Calculated properties

formula, space group, method, result
rhombohedral YAu4Ga2Al, No. 166, r2SCAN meta-GGA, atomic volume 19 Å^3/atom
cubic Co5FeS8, No. 216, HSE06 hybrid DFT, calculated band gap 1.3 eV